DFT results

With r²SCAN, we obtain for Ba2 O6 Ru1 Zn1 [Fm-3m] (-2% axial strain in the [111] direction) (remark: not the ground state) a lowest optical phonon at the zone centre (negative if imaginary) of 119.0 cm⁻¹. With MACE-MPA-0 (machine-learned potential), we obtain for C4 Ti2 V1 W1 [R3m] a lowest optical phonon at the zone centre (negative if imaginary) of 102.4 cm⁻¹.